DFT results

compound; symmetry; case; method; result
fluorite-type NiSi2; -; -1% isotropic strain within the (001) plane; r²SCAN+rVV10; "resistivity times mean free path, ρλ (in the basal plane) 14.56 10⁻¹⁶ Ω m²; resistivity times mean free path, ρλ (along c) 13.21 10⁻¹⁶ Ω m²; energy relative to the unstrained cell 1.444 meV/atom; mean in-plane stress, positive in tension -1.712 GPa"
Zr2CO; R-3m, rhombohedral; +1% uniaxial strain parallel to [0001]; r²SCAN+SOC; "resistivity times mean free path, ρλ (in the basal plane) 9.687 10⁻¹⁶ Ω m²; resistivity times mean free path, ρλ (along c) 30.00 10⁻¹⁶ Ω m²; energy relative to the unstrained cell 1.022 meV/atom; uniaxial stress, positive in tension 2.591 GPa"
SrZn; R-3m, rhombohedral; -; DFT-PBEsol; "resistivity times mean free path, ρλ (in the basal plane) 18.54 10⁻¹⁶ Ω m²; resistivity times mean free path, ρλ (along c) 20.38 10⁻¹⁶ Ω m²"
NbAs; R3m; on the lattice of ZrAs; DFT-PBEsol; "resistivity times mean free path, ρλ (in the basal plane) 11.68 10⁻¹⁶ Ω m²; resistivity times mean free path, ρλ (along c) 9.429 10⁻¹⁶ Ω m²"